gaseous InMe2(SiCl3), name: dimethyl(trichlorosilyl)indium; binary-encounter-Bethe (BEB) theory on Hartree-Fock orbitals with an ωB97M-V threshold (remark: not checked against measurements); Maxwellian electron-impact ionization rate coefficient at T_e = 2 eV: 4.9e-16 m³/s; Maxwellian electron-impact ionization rate coefficient at T_e = 3 eV: 4.1e-15 m³/s; Maxwellian electron-impact ionization rate coefficient at T_e = 5 eV: 2.8e-14 m³/s; Maxwellian electron-impact ionization rate coefficient at T_e = 10 eV: 1.5e-13 m³/s
gaseous GeMe3(CH2tBu), name: trimethyl(neopentyl)germane; binary-encounter-Bethe (BEB) theory on Hartree-Fock orbitals with an ωB97M-V threshold (remark: not checked against measurements); Maxwellian electron-impact ionization rate coefficient at T_e = 2 eV: 4.4e-16 m³/s; Maxwellian electron-impact ionization rate coefficient at T_e = 3 eV: 4.1e-15 m³/s; Maxwellian electron-impact ionization rate coefficient at T_e = 5 eV: 2.9e-14 m³/s; Maxwellian electron-impact ionization rate coefficient at T_e = 10 eV: 1.7e-13 m³/s
gaseous SnEtCl, name: chloro(ethyl)tin; binary-encounter-Bethe (BEB) theory on Hartree-Fock orbitals with an ωB97M-V threshold (remark: not checked against measurements); Maxwellian electron-impact ionization rate coefficient at T_e = 2 eV: 5.7e-16 m³/s; Maxwellian electron-impact ionization rate coefficient at T_e = 3 eV: 3.9e-15 m³/s; Maxwellian electron-impact ionization rate coefficient at T_e = 5 eV: 2.2e-14 m³/s; Maxwellian electron-impact ionization rate coefficient at T_e = 10 eV: 1e-13 m³/s
gaseous Ti(SH)3, name: tris(sulfanyl)titanium; binary-encounter-Bethe (BEB) theory on Hartree-Fock orbitals with an ωB97M-V threshold (remark: not checked against measurements; its ionization threshold is unsure; Hartree-Fock's electronic state may differ from DFT's); Maxwellian electron-impact ionization rate coefficient at T_e = 2 eV: 7.8e-16 m³/s; Maxwellian electron-impact ionization rate coefficient at T_e = 3 eV: 5.3e-15 m³/s; Maxwellian electron-impact ionization rate coefficient at T_e = 5 eV: 2.9e-14 m³/s; Maxwellian electron-impact ionization rate coefficient at T_e = 10 eV: 1.3e-13 m³/s
gaseous Ru(C2H4)(CO)2, name: dicarbonyl(ethylene)ruthenium; binary-encounter-Bethe (BEB) theory on Hartree-Fock orbitals with an ωB97M-V threshold (remark: not checked against measurements; Hartree-Fock's electronic state may differ from DFT's); Maxwellian electron-impact ionization rate coefficient at T_e = 2 eV: 6.1e-16 m³/s; Maxwellian electron-impact ionization rate coefficient at T_e = 3 eV: 4e-15 m³/s; Maxwellian electron-impact ionization rate coefficient at T_e = 5 eV: 2.2e-14 m³/s; Maxwellian electron-impact ionization rate coefficient at T_e = 10 eV: 1.1e-13 m³/s
gaseous TeMe(SMe), name: (methanethiolato)(methyl)tellurium; binary-encounter-Bethe (BEB) theory on Hartree-Fock orbitals with an ωB97M-V threshold (remark: not checked against measurements); Maxwellian electron-impact ionization rate coefficient at T_e = 2 eV: 9.8e-16 m³/s; Maxwellian electron-impact ionization rate coefficient at T_e = 3 eV: 5.9e-15 m³/s; Maxwellian electron-impact ionization rate coefficient at T_e = 5 eV: 3e-14 m³/s; Maxwellian electron-impact ionization rate coefficient at T_e = 10 eV: 1.3e-13 m³/s
gaseous 1,3-C4H6, name: 1,3-butadiene; binary-encounter-Bethe (BEB) theory on Hartree-Fock orbitals with an ωB97M-V threshold (remark: not checked against measurements); Maxwellian electron-impact ionization rate coefficient at T_e = 2 eV: 3e-16 m³/s; Maxwellian electron-impact ionization rate coefficient at T_e = 3 eV: 2.1e-15 m³/s; Maxwellian electron-impact ionization rate coefficient at T_e = 5 eV: 1.3e-14 m³/s; Maxwellian electron-impact ionization rate coefficient at T_e = 10 eV: 6.5e-14 m³/s
gaseous CrO2(NH2)2, name: diamidodioxochromium; binary-encounter-Bethe (BEB) theory on Hartree-Fock orbitals with an ωB97M-V threshold (remark: not checked against measurements; its ionization threshold is unsure; Hartree-Fock's electronic state may differ from DFT's; a structure keeps a stray imaginary mode); Maxwellian electron-impact ionization rate coefficient at T_e = 2 eV: 1.8e-16 m³/s; Maxwellian electron-impact ionization rate coefficient at T_e = 3 eV: 1.4e-15 m³/s; Maxwellian electron-impact ionization rate coefficient at T_e = 5 eV: 1e-14 m³/s; Maxwellian electron-impact ionization rate coefficient at T_e = 10 eV: 5.9e-14 m³/s